With DFT-PBEsol, we obtain for a (11-20)-oriented NaBiSSe surface (#160) (8.2 Å film) a surface energy σ of 0.4 J m⁻².